Calculated properties

HSE run on triclinic ZnTaO3 in P-1 finished: theoretical band gap = 2.68 eV
r²SCAN run on hexagonal Sc4PbC2S in P-6m2 finished: permittivity at 633 nm (ε1) = 6.6, permittivity at 633 nm (ε2) = 15